{"compound": "NbTaAg6S8", "space_group": "#115", "method": "r2SCAN+rVV10 and r2SCAN", "hole Frohlich coupling": 0.265, "hole polaron binding [meV]": 11, "hole polaron mass [m_e]": 0.85, "mean longitudinal polar phonon [meV]": 40}
{"compound": "ZrPt2Ba3O9", "space_group": "#194", "method": "r²SCAN", "hole Frohlich coupling": 4.36, "hole polaron binding [meV]": 211, "hole polaron mass [m_e]": 8.5, "mean longitudinal polar phonon [meV]": 45}
{"compound": "ZnBaOSe", "space_group": "#63", "method": "r²SCAN", "hole Frohlich coupling": 2.66, "hole polaron binding [meV]": 85, "hole polaron mass [m_e]": 1.5, "mean longitudinal polar phonon [meV]": 31}
{"compound": "ZrPd2O6", "space_group": "#162", "method": "r²SCAN", "hole Frohlich coupling": 1.54, "hole polaron binding [meV]": 98, "mean longitudinal polar phonon [meV]": 62}
{"compound": "orthorhombic Bi2Se3", "space_group": "#62", "method": "r2SCAN+rVV10 and r2SCAN", "hole Frohlich coupling": 1.20, "hole polaron binding [meV]": 21, "hole polaron mass [m_e]": 0.81, "mean longitudinal polar phonon [meV]": 18}
{"compound": "MoIn6O12", "space_group": "#148", "method": "r²SCAN", "hole Frohlich coupling": 8.56, "mean longitudinal polar phonon [meV]": 57}
{"compound": "NbAg3Se2S2", "space_group": "#35", "method": "r2SCAN+rVV10 and r2SCAN", "hole Frohlich coupling": 0.235, "hole polaron binding [meV]": 7.5, "hole polaron mass [m_e]": 0.73, "mean longitudinal polar phonon [meV]": 32}
{"compound": "Sr2ZnP2", "space_group": "Cmc21", "method": "r2SCAN+rVV10 and r2SCAN", "hole Frohlich coupling": 0.953, "hole polaron binding [meV]": 29, "hole polaron mass [m_e]": 0.50, "mean longitudinal polar phonon [meV]": 31}
{"compound": "Bi2W3O10(TeO3)2", "space_group": "C2/c", "method": "r²SCAN", "hole Frohlich coupling": 7.02, "mean longitudinal polar phonon [meV]": 54}
{"compound": "LiB2N2H11", "space_group": "#14", "method": "r2SCAN+rVV10 and r2SCAN", "hole Frohlich coupling": 6.91, "mean longitudinal polar phonon [meV]": 53}
{"compound": "CuPS4", "space_group": "#15", "method": "r2SCAN+rVV10 and r2SCAN", "hole Frohlich coupling": 0.774, "hole polaron binding [meV]": 32, "mean longitudinal polar phonon [meV]": 40}
{"compound": "FeSeS", "space_group": "Pmn21", "method": "r²SCAN", "hole Frohlich coupling": 0.195, "hole polaron binding [meV]": 8.9, "hole polaron mass [m_e]": 0.87, "mean longitudinal polar phonon [meV]": 45}